Calculated properties

[r²SCAN] amorphous indium-zinc oxide (2:1 In:Zn), O atom (bonded to 3 In and 1 Zn; 3.03 Å from the defect) at an O vacancy (charge +2; the missing O was bonded to 4 In; nearest metals In at 2.3 Å, In at 2.4 Å, In at 2.5 Å, In at 2.8 Å and Zn at 3.4 Å) (remark: such values missed their lab check; a learned potential made the glass): ¹⁷O quadrupole coupling C_Q (eQV_zz/h) = -1.89 MHz, EFG asymmetry parameter η = 0.77
[optB88-vdW//rev-vdW-DF2] Rh(C2H4)Cp adsorbed on Rh(100) (remark: the same calculation in rev-vdW-DF2 missed its lab check; a bond is so stretched that an adsorbate may be little more than its pieces; a pose with a barely broken bond is lower; some starts fell apart, so it may be short-lived): formation energy (reference species: Rh(s), CH4(g), H2(g)) = 5.20 eV
[transition-state theory on HSE06-D3(BJ)//r²SCAN+rVV10] amorphous SiO2 with 4.1 OH per nm², etch step (*O)3SiF + HF(g) → (*O)2SiF2 + *OH (HF breaking the Si-O back bond), at a site where one Si atom starts bonded to F at 1.59, O at 1.60, O at 1.63, O at 1.63 Å, 1.45 nm² cell (remark: r2SCAN+rVV10 missed its lab check on barriers; one patch of a glass that a learned potential made; one site of one small amorphous model; the reference surface relaxed to a lower form; the surface is metastable, as it has a lower form): log10 of the unimolecular rate constant in s⁻¹ at 25 °C, adsorbed state to transition state = -8.3, log10 of the unimolecular rate constant in s⁻¹ at 250 °C, adsorbed state to transition state = 0.6, log10 of the unimolecular rate constant in s⁻¹ at 600 °C, adsorbed state to transition state = 5.4
[r²SCAN] H-decorated O vacancy near the interface of amorphous ZrO2 on amorphous Al2O3, 5.2 Å into the amorphous Al2O3 from interface 1 (remark: one site in one model; a nearby site is lower; a lower state of another sort isn't counted; a lower structure may be missing; the passivant doesn't stay bonded at the defect; not checked against measurements): E_bind of H (isolated-atom reference, positive = stable against loss of the atom), same charge +2 with and without the atom = 2.11 eV
[r²SCAN-D4/SMD//B3LYP-D4] the aqueous cleavage of the Si-Cl bond of Si(SiH3)3-Cl (a cluster model of silicon after a halogen's etch) by HF2⁻, 1 further explicit water, etchant at 1 mol/L, associative path (remark: this method missed its lab check; no saddle was found, so a constrained structure stands in for it; with so few waters the separated reactants lie too high, so the etchant seems too reactive): free energy of the second transition state (Si–Cl bond breaking) relative to the isolated reactants at 25 °C = -5.9 kJ/mol
[HSE06] N dangling bond (two Si back-bonds) carrying added F in the interface region of Si3N4 on polar Al0.25Ga0.75N, 1.8 Å into the amorphous Si3N4 from interface 2, the N face, (000-1), of Al0.25Ga0.75N against Si3N4 (remark: one site in one model; the site was built around H, so may be tight; a lower structure may be missing; the passivant doesn't stay bonded at the defect; the defect moves or rebonds away from this site; not checked against measurements): E_bind(F) (isolated-atom reference, exothermic positive, EF at midgap of Al0.25Ga0.75N) = 2.28 eV, F removal energy referenced to the free atom at EF = Ev + Eg of Al0.25Ga0.75N (positive if bound) = 4.14 eV
[LC-ωPBE-D3(BJ)/SMD//B3LYP-D4] the aqueous cleavage of the Ga-As bond of Ga(OH)2(H2O)-AsH2 (a cluster model of GaAs) by acetic acid, 3 further explicit waters, etchant at 1 mol/L, a path on which the metal first binds the new group (remark: this method missed its lab check; the metal has fewer neighbors than in many solids, so may react far more easily than its film; the metal may hold too few waters; ωB97M-V's barriers on metals are below measured ones): maximum Gibbs energy rise from the reactants or any minimum to a later transition state at 25 °C = 60.6 kJ/mol, log10 k (Eyring, per bond, k in s⁻¹, 25 °C, 1 M etchant) = 2.2
[rev-vdW-DF2] interstitial F in the subsurface region of the Si/Ti-terminated C54 TiSi2(131) surface, axes a < b < c, the most weakly bound atom of an adsorbed layer of 9.5 F atoms/nm² (7 per cell), with the others left on the surface, most stable site up to 2.15 Å deep (remark: this method missed its lab check on pure metals; metastable, as a structure with a displaced host atom lies over 1 eV lower; reference state: metastable, as a structure with a displaced host atom lies lower): E − E(F on surface) = 3.06 eV
[PBEsol on HSE06 geometries] AlN, Sc–Ca defect pair (Sc_Al–Ca_Al), charge 0, spin 1/2, about C1 symmetry, nucleus: N with 4 Al at 1.86 to 1.90 Å, 2.79 Å from the atom with the most spin: isotropic hyperfine parameter A_iso of ¹⁴N = 1.77 MHz, dipolar hyperfine coupling T of ¹⁴N (A∥ = A_iso + 2T) = 3.39 MHz, quadrupolar coupling constant CQ for nitrogen-14 = 0.12 MHz, N↑ − N↓ in the atom's Voronoi cell = 0.063 electrons
[r²SCAN] amorphous Ga-Zn oxide (Ga:Zn = 2:1), 96 O atoms, defect-free, quenched sample 8 (remark: not checked against measurements; a learned potential made the glass): standard deviation of per-atom O 1s binding-energy shifts in the initial-state approximation = 0.35 eV, lowest O 1s core-electron binding energy (CEBE) shift from the site average in the initial-state picture = -0.94 eV, highest initial-state O 1s binding energy minus the mean for the same atoms = 0.85 eV
[rev-vdW-DF2] one zirconium atom incorporated on the silicon sublattice of NiSi at 5.0 Å below the Ni/Si-terminated (010) face, axes b < a < c (remark: this method missed its lab check on pure metals): E_sub (Zr replacing Si, solid Zr and Si as references) = 0.93 eV
[RPBE//rev-vdW-DF2] surface reaction HCOOH_ads → HCOO_ads + H_ads on Mo(110) with 1.7 × 10¹⁴ cm⁻² of preadsorbed (CH3)3CN, 1.75 nm² cell (remark: any barrier to entering the layer is left out; further bonds break past the saddle): transition-state energy referenced to the vapour-phase reactant = -0.17 eV
[HISS] unsaturated bond on a Ge atom bonded to three other Ge atoms, close to the interface of GeO2 on Ge(001), 1.5 Å into the Ge from interface 2, total charge 0, reaction: Ge-H + HF → Ge-F + H2 (remark: one path at one site in one model; the reactants have a lower arrangement; not checked against measurements): Ea,fwd = 1.93 eV, energy of the final state relative to the initial state = 0.13 eV
[optB86b-vdW on r²SCAN geometries] CTi [Fm-3m], Os diffusion by exchange with a vacancy, on Ti's site, paired with a vacancy of Ti (remark: not checked against measurements; a lower path may be missing; activation energies built on it missed their lab check): activation energy for migration in three dimensions = 6.23 eV, maximum saddle-point energy of the dopant-moving jumps, with the lowest dopant–vacancy pair as zero = 6.23 eV
[r²SCAN] antipolar orthorhombic (Pbca) HfO2 with Al on 12.5% of the cation sites and compensating vacancies on 3.12% of the O sites, clamped to the polar phase's (111) plane at 0% biaxial strain, in its own lowest orientation, one quasi-random Hf28Al4O62 cell (remark: not checked against measurements): minimum pseudocubic lattice parameter = 4.986 Å, middle pseudocubic lattice parameter = 5.032 Å, longest pseudocubic axis = 5.221 Å
[HSE06] tetragonal O3SrTi, Ti-site Ag (Ag_Ti), charge 0, spin 1/2, about C1 symmetry, nucleus: O with 1 Ti at 1.96 Å, 1 Ag at 1.99 Å and 3 Sr at 2.62 to 2.82 Å, 1.99 Å from the atom with the most spin (remark: this charge is never the stable one; some of the distortion may be the host's own): p-orbital spin population in the atom's PAW sphere = 0.028 electrons